We ran HSE06 hybrid DFT on N in an interstitial position neighboring a Si-for-Hf substitution in baddeleyite-type HfO₂ (remark: the host may rearrange around Si_Hf–N_i(-3)) and found that its metastable trap level Et − Ev (2−/3−) is 2.33 eV and its metastable trap depth Ec − Et (2−/3−) is 3.36 eV.